First-principles data

Compound	System	Theory	Remark	Result
solid Y(hmds)(C5Me5)2	molecular crystal, SG P$\bar{3}$, 6 f.u./primitive cell, hypothetical packing modeled on the La analog	rev-vdW-DF2	this method missed its lab check on differences between like compounds; this functional's sublimation energies depend on the pseudopotentials	static sublimation energy without vibrational contributions 147.1 kJ/mol; sublimation enthalpy at 298 K from the static energy with a −2RT correction 142.2 kJ/mol; cohesive energy of the crystal relative to unrelaxed molecules 156.0 kJ/mol; ΔE$_{intra}$ (crystal conformation → relaxed gas-phase conformation) -8.9 kJ/mol
solid Lu(C9H15O2)3(bipy) (C9H15O2 has SMILES CC(C)C(=O)C=C([O-])C(C)C)	molecular crystal, space group P-1, 4 formula units per primitive cell, hypothetical packing copied from the Er analogue	r2SCAN-D4//rev-vdW-DF2	the same calculation in rev-vdW-DF2 missed its lab check on differences between like compounds	static sublimation energy without vibrational contributions 168.3 kJ/mol; sublimation enthalpy at 298 K from the static energy with a −2RT correction 163.3 kJ/mol; D4 dispersion contribution to the static sublimation energy 123.7 kJ/mol
solid Mg(C9H15BN)2 (C9H15BN has SMILES CC1=CB(N(C)C)C=C(C)[CH-]1)	molecular crystal, space group P21/c, 2 formula units per primitive cell	r2SCAN-D4//rev-vdW-DF2	the same calculation in rev-vdW-DF2 missed its lab check on differences between like compounds	static sublimation energy without vibrational contributions 115.8 kJ/mol; solid-to-gas enthalpy change at 298 K 110.9 kJ/mol; D4 dispersion contribution to the static sublimation energy 72.9 kJ/mol
the sublimation In2(NHtBu)2(NMe2)4(s) → In2(NHtBu)2(NMe2)4(g)	molecular crystal, space group P21/c, 2 formula units per primitive cell, hypothetical packing copied from the Al analogue	r2SCAN-D4//rev-vdW-DF2	the same calculation in rev-vdW-DF2 missed its lab check on differences between like compounds; the real compound may be bridged, and far less volatile	static sublimation energy without vibrational contributions 128.0 kJ/mol; sublimation enthalpy at 298 K from the static energy with a −2RT correction 123.1 kJ/mol; D4 dispersion contribution to the static sublimation energy 85.5 kJ/mol
sublimation 1/2 Hf2(C7H17N2O)2(OEt)6(s) → HfC13H32N2O4(g) (C7H17N2O has SMILES CN(C)CC([O-])CN(C)C)	molecular crystal, SG P$\bar{1}$, 2 f.u./primitive cell, hypothetical packing from the Ti analog, disordered structure modeled as ordered	r2SCAN-D4//rev-vdW-DF2	the same calculation in rev-vdW-DF2 missed its lab check on differences between like compounds	static sublimation energy without vibrational contributions 170.2 kJ/mol; sublimation enthalpy at 298 K from the static energy with a −2RT correction 165.3 kJ/mol
solid Fe(C11H19Si)2 (C11H19Si has SMILES CC(C)(C)[Si](C)(C)[c-]1cccc1)	molecular crystal, space group Pbcn, 4 formula units per primitive cell	rev-vdW-DF2	this method missed its lab check on differences between like compounds; this functional's sublimation energies depend on the pseudopotentials	static sublimation energy without vibrational contributions 140.4 kJ/mol; sublimation enthalpy at 298 K from the static energy with a −2RT correction 135.4 kJ/mol; cohesive energy of the crystal relative to unrelaxed molecules 142.5 kJ/mol; ΔE$_{intra}$ (crystal conformation → relaxed gas-phase conformation) -2.1 kJ/mol
solid Ni(thd)2(C7H18N2) (C7H18N2 has SMILES CN(C)CCCN(C)C)	molecular crystal in P21/c with Z = 4 in the primitive cell, ordered approximant of a disordered structure	r2SCAN+rVV10//rev-vdW-DF2	the same calculation in rev-vdW-DF2 missed its lab check on differences between like compounds	static sublimation energy without vibrational contributions 155.4 kJ/mol; sublimation enthalpy at 298 K from the static energy with a −2RT correction 150.5 kJ/mol
solid C7H21B3ClN5 (SMILES CN(C)B1N(C)B(Cl)N(C)B(N(C)C)N1C)	molecular solid crystallizing in P21/c, primitive cell containing 4 formula units	r2SCAN-D4//rev-vdW-DF2	the same calculation in rev-vdW-DF2 missed its lab check on differences between like compounds	static sublimation energy without vibrational contributions 104.1 kJ/mol; sublimation enthalpy at 298 K from the static energy with a −2RT correction 99.1 kJ/mol; D4 dispersion contribution to the static sublimation energy 66.5 kJ/mol
sublimation Zr2(C12H22N2Si2)2(NMe2)4(s) → Zr2(C12H22N2Si2)2(NMe2)4(g)	molecular solid crystallizing in C2/c, primitive cell containing 2 formula units	r2SCAN-D4//rev-vdW-DF2	the same calculation in rev-vdW-DF2 missed its lab check on differences between like compounds	static sublimation energy without vibrational contributions 179.0 kJ/mol; sublimation enthalpy at 298 K from the static energy with a −2RT correction 174.1 kJ/mol; D4 dispersion contribution to the static sublimation energy 134.1 kJ/mol
solid Ti(C17H29)(C7H7) (C17H29 has SMILES CC(C)(C)c1cc(C(C)(C)C)[c-](C(C)(C)C)c1, C7H7 has SMILES C1=CC=C[CH-]C=C1)	molecular crystal, space group P21/c, 4 formula units per primitive cell, hypothetical packing copied from the Zr analogue	rev-vdW-DF2	this method missed its lab check on differences between like compounds; this functional's sublimation energies depend on the pseudopotentials	static sublimation energy without vibrational contributions 125.8 kJ/mol; sublimation enthalpy at 298 K from the static energy with a −2RT correction 120.8 kJ/mol; cohesive energy of the crystal relative to unrelaxed molecules 132.5 kJ/mol; ΔE$_{intra}$ (crystal conformation → relaxed gas-phase conformation) -6.7 kJ/mol
solid Mo(C9H14N2)(CO)5 (C9H14N2 has SMILES C=CCN1[C-]=[N+](CC=C)CC1)	molecular crystal, space group P21/c, 4 formula units per primitive cell, hypothetical packing copied from the W analogue	r2SCAN+rVV10//rev-vdW-DF2	the same calculation in rev-vdW-DF2 missed its lab check on differences between like compounds	static sublimation energy without vibrational contributions 138.1 kJ/mol; solid-to-gas enthalpy change at 298 K 132.8 kJ/mol
the sublimation 1/2 Zn2(C7H21N2SSi2)2(Me)2(s) → ZnC8H24N2SSi2(g) (C7H21N2SSi2 has SMILES C[S+]([N-][Si](C)(C)C)[N-][Si](C)(C)C)	molecular crystal, space group P21/c, 4 formula units per primitive cell	r2SCAN+rVV10//rev-vdW-DF2	the same calculation in rev-vdW-DF2 missed its lab check on differences between like compounds	static sublimation energy without vibrational contributions 122.2 kJ/mol; sublimation enthalpy at 298 K from the static energy with a −2RT correction 117.2 kJ/mol